Computed values

r2SCAN predicts that gold incorporated on the silver sublattice in Sr-Sc-Ag compound SrScAg$_{2}$ (space group P4/mmm) (1 of 16 replaced) has a substitution energy of -1.22 eV.
r2SCAN predicts that a neutral missing germanium atom in copper germanide (Cu$_{7}$Ge) (space group Fm$\bar{3}$m) (32-atom host supercell) has a density of states within about 0.4 eV of the Fermi level of 0.306 states/eV per atom.
PBEsol predicts that Ti2Ta2C3 (space group C2/m) has an elastic Debye temperature of 564.0 K.
r2SCAN+D4 gives rubidium incorporated on the cesium sublattice in cesium indium fluoride (Cs$_{2}$InF$_{5}$) (space group P4/mmm) (1 of 8 replaced) a substitution energy of 0.19 eV.
LDA predicts that calcium bismuth selenide (Ca$_{2}$Bi$_{2}$Se$_{5}$) (space group P$\bar{3}$m1) has a calculated widest gap near the Fermi level of 0.776 eV and a calculated gap between filled and empty levels of 0.776 eV.
r2SCAN gives a neutral Cd vacancy (site 1 of 3) in CdSe (space group R3m) (42-atom cell, Cd-rich) a defect formation energy of 3.87 eV.
r2SCAN predicts that Pt substituting for Au (3-fold site) in Sr3Au4Al2 (space group C2/m) (1 in 12) has a density of states within about 0.4 eV of the Fermi level of 0.515 states/eV per atom.
HSE06 gives Ge$_{4}$Zn$_{2}$O$_{4}$BrCl$_{3}$ (space group P1) a calculated band gap of 3.40 eV.
N12 gives lithium incorporated on the lead sublattice (site 4 of 7) in Pb$_{7}$S$_{3}$SeTe$_{3}$ (space group Cm) (1 of 21 replaced) (remark: doubtful: it includes the strain energy of another functional's geometry) a substitution energy of -0.30 eV.
r2SCAN gives tungsten incorporated on the silicon sublattice (site 3 of 7) in 21R-SiC (space group R3m) (dopant: W, 3.57%) a lattice constant a of 3.089 Å, a lattice constant c of 53.15 Å, a mean distance from the doped site to its 4 nearest neighbours of 2.002 Å and a change in volume per atom of 1.206 %.
PET-OMat-S (machine-learned potential) predicts that the Sc-Pt-Au compound ScPtAu (space group I4mm) has an elastic constant C44 of 49.64 GPa and a Poisson's ratio (Hill average) of 0.367.
BEEF-vdW gives silicon incorporated on the aluminum sublattice (site 4 of 4) in Al$_{4}$Ga$_{4}$P$_{7}$As (space group R3m) (1 of 12 replaced) (remark: doubtful) a net spin moment of the cell of 0.251 μB and a largest spin moment on one atom of 0.028 μB.
optB88-vdW predicts that the (11-20) surface of TaNb3C2N2 (space group P-6m2) (7.5 Å film) has a work function of 4.26 eV.
HSE06+D3(BJ) gives a 2D form of HfSeTe (space group Cm) (N = 2 layers) an ionization potential of 5.07 eV.
BLYP predicts that a (110) film of RhPdZnGa (about 8 Å thick, with Sn for the outermost Ga) has a density of states within about 0.2 eV of the Fermi level of 0.296 states/eV per atom.
r2SCAN predicts that a neutral missing potassium atom in elpasolite-type FeLiK$_{2}$F$_{6}$ (30-site supercell, all Δμ = 0 relative to the elemental phases) has a defect formation energy of 6.06 eV.
SOGGA predicts that vanadium platinum boride (VPtB) (space group Cmcm) has a density of states within about 0.2 eV of the Fermi level of 0.584 states/eV per atom.
rVV10 predicts that cadmium incorporated on the silicon sublattice in InSiTe$_{3}$ (space group P$\bar{3}$1m) (1 of 6 replaced) has a lattice constant a of 7.252 Å, a lattice constant c of 7.110 Å, a mean distance from the doped site to its 4 nearest neighbours of 2.754 Å and a change in volume per atom of 0.240 %.
optB88-vdW gives Ga$_{5}$N$_{3}$SeS$_{2}$ (space group Pmm2) (remark: doubtful: it includes the strain energy of another functional's geometry) an energy of mixing from Ga5N3Se3 and Ga5N3S3 in the Pmm2 structure of -11.30 meV/atom.
PET-OMAD-S (machine-learned potential) gives Al$_{2}$GaCuRh$_{2}$Hf$_{3}$ (space group Amm2) (remark: without LO-TO splitting) a top optical phonon of 302 cm⁻¹.
GFN1-xTB (tight binding) predicts that a neutral Si-on-Ge antisite in GeSi5 (space group P-6m2) (48-atom cell) has a calculated widest gap near the Fermi level of 0.315 eV and a calculated gap between filled and empty levels of 0.315 eV.
PBEsol predicts that a (100)-oriented surface of neptunium palladium silicide (NpPd$_{2}$Si$_{2}$) (space group I4/mmm) (4.0 Å thin film) (remark: not the ground state) has a net moment of 0.82 μB per atom.
MGGAC gives a neutral missing hydrogen atom in HNiOF (space group R3m) (28-atom host supercell) a net spin moment of the cell of 15 μB and a largest spin moment on one atom of 1.834 μB.
r2SCAN+SOC predicts that niobium gold zinc carbide (Nb$_{4}$AuZnC$_{2}$) (space group P$\bar{6}$m2) has a density of states within about 0.4 eV of the Fermi level of 0.453 states/eV per atom.